V₅Ti (110) in C2/m, #12, 14.5 Å thick film by PBEsol => electron work function 3.94 eV
CaCo2BP in I4mm, (100) surface, 7.2 Å film by LDA => electron work function 4.37 eV
Nb2RhS6 in C2/m, sheet, 1 layer by WC => electron work function 6.02 eV
CuAgScY, (110)-oriented film, ~10 Å thick by MGGAC => electron work function 3.48 eV